Within r²SCAN+rVV10, Na₂SrCeTe₄ [#10] is found to have a Ce 5d orbital occupancy per atom of 2.1, a Ce 4f orbital occupancy per atom of 1.1, a centroid of the occupied Ce 4f PDOS (E_VBM = 0) of -0.60 eV, a Te 5s orbital occupancy per atom of 1.8, a centroid of the occupied Te 5s PDOS (E_VBM = 0) of -9.73 eV and a Te 5p orbital occupancy per atom of 4.9.

Within r²SCAN, La₂Au₄Zn₃Al [#115] is found to have a La 5d orbital occupancy per atom of 2.3, a centroid of the occupied La 5d PDOS (EF = 0) of -2.39 eV, a La 4f orbital occupancy per atom of 0.2, a centroid of the occupied La 4f PDOS (EF = 0) of -1.84 eV, an Au 5d orbital occupancy per atom of 9.7 and a centroid of the occupied Au 5d PDOS (EF = 0) of -5.01 eV.

KNb₃O₆(SeO₃)₂ [#57] was studied in r²SCAN, where its O 2p orbital occupancy per atom equals 4.8 and its centroid of the occupied O 2p PDOS (E_VBM = 0) equals -2.38 eV.

Cu₂Au₈Sn [#12] was studied in r²SCAN, where its Sn 5p orbital occupancy per atom equals 2.8 and its centroid of the occupied Sn 5p PDOS (EF = 0) equals -4.35 eV.

Pd₅TlAs [#123] was studied in r²SCAN, where its Pd 4d orbital occupancy per atom equals 9.3, its centroid of the occupied Pd 4d PDOS (EF = 0) equals -2.95 eV, its Tl 6s orbital occupancy per atom equals 1.3, its centroid of the occupied Tl 6s PDOS (EF = 0) equals -7.12 eV, its Tl 6p orbital occupancy per atom equals 1.9 and its centroid of the occupied Tl 6p PDOS (EF = 0) equals -3.62 eV.

CeCo₅P₃ [#62] was studied in r²SCAN, where its P 3p orbital occupancy per atom equals 3.6 and its centroid of the occupied P 3p PDOS (E_VBM = 0) equals -5.29 eV.

La2RuGa [P21/m] was studied in r²SCAN, where its Ga 4s orbital occupancy per atom equals 1.2, its centroid of the occupied Ga 4s PDOS (EF = 0) equals -6.25 eV, its Ga 4p orbital occupancy per atom equals 2.0 and its centroid of the occupied Ga 4p PDOS (EF = 0) equals -1.87 eV.

Within r²SCAN+U, La4MgMn3O12 [P-1] is found to have a La 5d orbital occupancy per atom of 1.1, a centroid of the occupied La 5d PDOS (EF = 0) of -4.40 eV, a La 4f orbital occupancy per atom of 0.2, a centroid of the occupied La 4f PDOS (EF = 0) of -3.48 eV, a Mn 3d orbital occupancy per atom of 4.9 and a centroid of the occupied Mn 3d PDOS (EF = 0) of -4.76 eV.

Within r²SCAN, Ge(SO₄)₂ [#146] is found to have a Ge 4s orbital occupancy per atom of 0.6, a centroid of the occupied Ge 4s PDOS (E_VBM = 0) of -10.47 eV, a Ge 4p orbital occupancy per atom of 1.1, a centroid of the occupied Ge 4p PDOS (E_VBM = 0) of -7.67 eV, a S 3p orbital occupancy per atom of 1.3 and a centroid of the occupied S 3p PDOS (E_VBM = 0) of -6.26 eV.

Within r²SCAN, BaIrPdGe₂ [#119] is found to have a Ba 5p orbital occupancy per atom of 6.0, a centroid of the occupied Ba 5p PDOS (EF = 0) of -14.18 eV, an Ir 5d orbital occupancy per atom of 8.1, a centroid of the occupied Ir 5d PDOS (EF = 0) of -3.22 eV, a Pd 4d orbital occupancy per atom of 9.2 and a centroid of the occupied Pd 4d PDOS (EF = 0) of -4.10 eV.

Within r²SCAN+rVV10, RbTcCl₆ [#166] is found to have a Rb 4p orbital occupancy per atom of 6.0, a centroid of the occupied Rb 4p PDOS (EF = 0) of -9.07 eV, a Tc 4d orbital occupancy per atom of 5.0, a centroid of the occupied Tc 4d PDOS (EF = 0) of -3.44 eV, a Cl 3p orbital occupancy per atom of 5.3 and a centroid of the occupied Cl 3p PDOS (EF = 0) of -2.14 eV.

Within r²SCAN, La2WO6 [P21/c] is found to have an O 2p orbital occupancy per atom of 4.8 and a centroid of the occupied O 2p PDOS (E_VBM = 0) of -1.89 eV.